Calculated properties

crystal; space group; system; method; cell volume per atom [Å³/atom]
C₂GeSi₃; Cm; at 9 GPa; GFN1-xTB (tight binding); 13.3